BaIrPtS4O2 (#5) by PBEsol -> E_f -0.77 eV/atom
YFeGe2 (#166) by PBEsol (remark: not the ground state) -> density of states within about 0.4 eV of the Fermi energy 0.744 states/eV per atom, spin polarization P close to the Fermi level -11.65 %, maximum site-projected spin moment 0.553 μB
NbRh, film, in (001) orientation,, about 11 Å thick, with V for the outermost Nb by HSE06 -> density of states within about 0.2 eV of the Fermi energy 0.507 states/eV per atom, spin polarization P close to the Fermi level 14.39 %, maximum site-projected spin moment 2.290 μB
Pd4Sn (#43), neutral Pd on the Sn site, 30-atom cell by HSE06 -> density of states within about 0.4 eV of the Fermi energy 0.420 states/eV per atom
CaNiGe (#129), (100)-oriented surface, 6.2 Å film by r2SCAN -> specific surface energy 0.95 J m-2
AgS2 (#13) by r2SCAN -> theoretical widest DOS gap near the Fermi level E_F 1.021 eV, theoretical energy separation between the highest filled and lowest empty states 0.000 eV
Cu2Sb-type MnAlGe, Ru incorporated on the Mn sublattice, 1 in 8 by PBEsol -> density of states within about 0.4 eV of the Fermi energy 0.525 states/eV per atom, spin polarization P close to the Fermi level -40.70 %, net μ_spin per cell 12.3 μB, maximum site-projected spin moment 1.906 μB
Ag2HgSnSe4 (Pmn21), Si substituting for Sn, 1 in 4 by TM (remark: doubtful: it includes the strain energy of another functional's geometry) -> substitution energy -0.17 eV
Ta5W (#123), (110)-oriented surface, 4.6 Å film by PBEsol -> E_vac − E_F 4.70 eV
AlTiSiN (#186), (11-20)-oriented surface, 7.1 Å film by SOGGA (remark: doubtful: a label or description may not fit the structure that was computed) -> E_vac − E_F 3.55 eV
HfTi2Pt2NiAl3 (Amm2) by PET-OMat-S (machine-learned potential) -> arithmetic mean of the Voigt and Reuss shear moduli 67.01 GPa, VRH Young's modulus 174.5 GPa, highest Γ-point phonon frequency of the simulation cell 327.8 1/cm, Hill-averaged Poisson ratio 0.302, longitudinal sound velocity v_l (polycrystalline) 5.038 km s⁻¹, v_t (polycrystal) 2.684 km s⁻¹
Mo3S5Te (Cm), sheet, 1 layer by HSE06+D3 -> theoretical minimum direct band gap 2.155 eV
ScZr4Cu (#123), (110)-oriented surface, 4.5 Å film by PET-OMat-S (machine-learned potential) -> specific surface energy 1.23 J m-2
BaO6Cl2 (#43), Se incorporated on the Cl sublattice, 1 in 8 by PBEsol -> net μ_spin per cell 1 μB, maximum site-projected spin moment 0.209 μB
RbLiZnO2 (#119), (100)-oriented surface, 5.2 Å film by HISS (remark: doubtful: it includes the strain energy of another functional's geometry) -> specific surface energy 0.87 J m-2
K2Pb2O3 (#199), neutral K monovacancy, 28-atom cell by LDA (remark: doubtful) -> net μ_spin per cell 0.303 μB, maximum site-projected spin moment 0.023 μB
MnHgTe2 (#166) by PBEsol -> longitudinal sound velocity v_l (polycrystalline) 2.522 km s⁻¹, v_t (polycrystal) 1.241 km s⁻¹, elastic-constant Debye temperature T_D 142.6 K
HfTiAl2 (#123), Na incorporated on the Hf sublattice, 1 in 8 by HSE06 -> density of states within about 0.4 eV of the Fermi energy 0.564 states/eV per atom
Ca2PdAuAl2Ge2 (#6) by r2SCAN (remark: doubtful) -> CaPdAlGe–CaAuAlGe mixing energy (R3m endmembers as reference) -12.14 meV per atom
CdSnGe2O6 (#15), (001)-oriented surface, 7.9 Å film by HSE06 (remark: doubtful: it includes the strain energy of another functional's geometry) -> specific surface energy 0.83 J m-2
CsCdAs (P4/nmm), (100) surface, 13.8 Å film by HISS -> theoretical minimum direct band gap 1.117 eV
TaNbMo12 (R-3) by HSE06 -> density of states within about 0.4 eV of the Fermi energy 0.412 states/eV per atom
Fr2MgS2 (Ibam), neutral Fr vacancy, 30-atom cell by HSE06 -> net μ_spin per cell 0.997 μB, maximum site-projected spin moment 0.174 μB
CuNi3Sn2Sb (#8), (010)-oriented surface, 9.9 Å film by PBEsol -> density of states within about 0.2 eV of the Fermi energy 0.623 states/eV per atom